Calculated properties

We ran r²SCAN on the (10-10) surface of IrO3 (R-3c) (ending in half a plane of IrO3 over IrO2.5 (out of IrO3) and IrO3) and found that its electron work function is 6.53 eV. We ran r²SCAN on an AlRhY4(110) slab (No. 216) (terminated by 4 Y over Y) and found that its electron work function is 3.15 eV. We ran r2SCAN+rVV10 on a La4SiAs2(110) slab (No. 122) (terminated by half a plane of Si over LaAs) and found that its electron work function is 3.20 eV. When a Pb2Ag5O6(11-20) slab (No. 162) (terminated by Ag (out of Ag3Pb2) over 2 O) is calculated with r²SCAN, the electron work function is 5.85 eV. We ran r²SCAN on an In5IrYb(001) slab (No. 123) (terminated by YbIn over 2 In) and found that its electron work function is 3.62 eV. When a SnRuMn2(101) slab (No. 119) (terminated by Mn over Sn) is calculated with r²SCAN, the electron work function is 3.42 eV. When a zinc blende cobalt mononitride(110) slab (terminated by half a plane of CoN over CoN) is calculated with r²SCAN, the electron work function is 5.02 eV. When an InNiBa(20-1) slab (No. 12) (terminated by Ba over In) is calculated with r²SCAN, the electron work function is 2.07 eV. When a V3B2(201) slab (No. 127) (terminated by B over V) is calculated with r²SCAN, the electron work function is 4.52 eV. We ran r²SCAN on the (101) surface of Pd5AgP (P4/mmm) (ending in half a plane of Pd over Pd and Pd) and found that its electron work function is 4.55 eV. We ran r²SCAN on a CuFe2Ge2(010) slab (No. 51) (terminated by CuGe over Fe2Ge) and found that its electron work function is 4.63 eV. We ran r²SCAN on a CoDyC(101) slab (No. 131) (terminated by Dy over CoC2) and found that its electron work function is 2.70 eV. When a Hf3Si(100) slab (No. 221) (terminated by HfSi over 2 Hf) is calculated with r²SCAN, the electron work function is 3.53 eV. We ran r²SCAN on a Pt3MnCa2Ge4(001) slab (No. 115) (terminated by half a plane of Ca over Ge) and found that its electron work function is 2.33 eV. We ran r²SCAN on a Ga3RhSc3Ge2(0001) slab (No. 189) (terminated by Ga3Ge2 over Sc3Rh) and found that its electron work function is 4.98 eV. When the (0001) surface of Mg5Ta3N8 (R-3m) (ending in half a plane of Mg over 4 N) is calculated with r²SCAN, the electron work function is 3.60 eV. We ran r²SCAN on the (100) surface of Ru2Ge3 (P-4c2) (ending in Ge over 2 Ru) and found that its electron work function is 4.76 eV. When a trigonal strontium digermanide(10-11) slab (terminated by Ge over Sr) is calculated with r²SCAN, the electron work function is 3.39 eV. When the (210) surface of BiRhS (P213) (ending in Rh over Bi2S2) is calculated with r²SCAN, the electron work function is 4.66 eV. When a Cd2Ba3As4(010) slab (No. 12) (terminated by Cd2Ba3As4 over Cd2Ba3As4) is calculated with r2SCAN+rVV10, the electron work function is 3.26 eV. When an Al2ErGe2(10-10) slab (No. 164) (terminated by Er over AlGe) is calculated with r²SCAN, the electron work function is 2.85 eV. When the (001) surface of AgCuHgSnTe4 (I-4) (ending in HgSn over 2 Te) is calculated with r2SCAN+rVV10, the electron work function is 4.28 eV. We ran r²SCAN on a Fe4ScSi2(110) slab (No. 58) (terminated by Si over 2 Sc) and found that its electron work function is 3.69 eV. When a PdMnSi(20-21) slab (No. 189) (terminated by half a plane of Pd over MnSi, pattern: 1 of 2 that end so) is calculated with r²SCAN, the electron work function is 4.59 eV. When a CuPt2Fe(001) slab (No. 123) (terminated by FeCu over 2 Pt) is calculated with r²SCAN, the electron work function is 4.23 eV. We ran r2SCAN+rVV10 on a SnZnAg2Te2S2(001) slab (No. 42) (terminated by half a plane of Ag over 2 Te) and found that its electron work function is 3.86 eV. We ran r²SCAN on the (001) surface of YAg2CuF8 (P-1) (ending in half a plane of Cu over F) and found that its electron work function is 7.17 eV. When the (010) surface of La6PS5 (C2/m) (ending in La2S2 over La2PS) is calculated with r2SCAN+rVV10, the electron work function is 2.10 eV. We ran r2SCAN+rVV10 on a La8GeSe3S4(0001) slab (No. 166) (terminated by 4 La over GeSe3) and found that its electron work function is 3.36 eV. We ran r²SCAN on a RhCo3Zr4(001) slab (No. 6) (terminated by Rh over Zr) and found that its electron work function is 3.91 eV. We ran r²SCAN on an In3MgSr(101) slab (No. 119) (terminated by half a plane of Sr over Mg) and found that its electron work function is 3.08 eV. We ran r2SCAN+rVV10 on a Ge5AsTe4(103) slab (No. 139) (terminated by Te over Ge) and found that its electron work function is 4.80 eV.